Calculations on the reaction N2H4* → 2 NH2* on Mo(110) precovered with 4.5 N(CH3)2 per nm² (1.12 nm² cell) with rev-vdW-DF2 (remark: the barrier may be too high, as the path starts above the reactants' lowest state; the layer rearranges into a higher form than its reference, and a lower one may exist) yield a N–N distance at the transition state (breaking bond) of 1.81 angstrom, a magnitude of the TS imaginary frequency with the slab atoms held fixed of 582 cm^-1, a q_ads(TS), net Bader charge of -0.27 e and a ΔZPE‡ (forward) of -0.09 eV.